Formula & System & Method & Remark & Oxygen-17 isotropic hyperfine coupling (HFC) [MHz] & Smallest-magnitude ¹⁷O A-tensor principal component [MHz] & Principal ¹⁷O HFCC (middle in magnitude) [MHz] & ¹⁷O hyperfine tensor eigenvalue of greatest magnitude [MHz] \\
\hline
low-density a-InGaZnO4 (ρ = 4.75 g/cm³) & O atom (neighbours Zn at 1.95 Å (which has 4 O), In at 2.09 Å (5 O), In at 2.09 Å (3 O); 3.78 Å from the defect) at an O vacancy holding one H (charge 0; as H on metal; the missing O was bonded to 2 In and 1 Ga; nearest metals Ga at 1.7 Å, In at 1.9 Å, Ga at 3.3 Å, In at 3.4 Å and Zn at 3.7 Å) & HSE06 on r²SCAN geometries & not checked against measurements; a learned potential made the glass; this form is never the stable one in HSE06 & -85.0 & -73.0 & -74.0 & -108 \\